Simulation summary

Formula & Space group & System & Functional & Remark & Result \\
\hline
zirconium(IV) selenide & R-3m & sheet, 3-layer & TASK & - & hole conductivity effective mass (directional harmonic mean) 0.229 m0 \\
Co20Al3B6 & Fm-3m & Br substituting for B, 1 in 6 & PBEsol & doubtful & cell spin magnetic moment 15.85 μB \\
TiPt intermetallic & - & (110) film, ~8 Å thick, outermost Pt replaced by Pd & PBEsol & - & avg. NN distance r$_{NN}$ 2.550 Å; height difference Δz between the highest and lowest atoms 6.903 Å; distance from a substituent to the closest unsubstituted atom of the slab 2.506 Å \\
scheelite hafnium germanate & - & Ru$_{Hf}$, 1-in-4 replacement & PBEsol & - & cell spin magnetic moment 2 μB; largest atomic spin magnetic moment 1.237 μB \\